Computed values

When a Ba-for-Ca substitution (Ba_Ca) in NiCaAsN in P4/nmm (1 in every 8 substituted) is calculated with DFT-PBEsol, the substitution energy is 0.83 eV.
We ran HSE06+D3 on a two-dimensional structure of Pt2SnSe6 in P-31m (1-layer-thick film) and found that its theoretical band gap is 2.28 eV.